Simulation summary

Within r2SCAN, an In atom (neighbours O at 2.06, 2.09, 2.12 and 2.22 Å; H at 1.82 Å; nearest metal In at 3.20 Å; 1.82 Å from the defect) at an O vacancy holding two H (charge 0; as one H on metal and a hydroxyl; the missing O was bonded to 3 In; nearest metals In at 2.0 Å, In at 2.1 Å, In at 2.3 Å, Zn at 3.0 Å and Zn at 3.2 Å) in InGaZnO<sub>4</sub> (amorphous) (remark: not checked against measurements; a learned potential made the glass; it may ionize in a larger cell; includes a lasting rearrangement of the glass; with the core hole its sign may differ) is found to have an initial-state In 1s core-level shift (CLS) from the mean In binding energy in the defect-free film of 0.03 eV and a defect-induced initial-state shift in the In 1s binding energy of the same atom of 0.18 eV.